Computed values

BaHgP (space group #194) was studied in PET-OMat-S (machine-learned potential) (remark: doubtful: it relaxed to a cell whose proportions differ from the given one's by over 8%; without LO-TO splitting), where its maximum zone-center phonon frequency (no LO-TO splitting) equals 155 1/cm.
Within DFT (r2SCAN), BaZn2 (space group C2/c) is found to have a density of states within about 0.4 eV of the Fermi energy of 0.628 states/eV per atom.
Within PET-OMat-S (machine-learned potential), Pd2Co8Ni (space group #12) is found to have a lowest zone-center optical phonon frequency (negative if imaginary) of 117.4 1/cm.
Within BEEF-vdW, BeCd5S4Te2 (space group #156) is found to have a bulk modulus B of 46 GPa.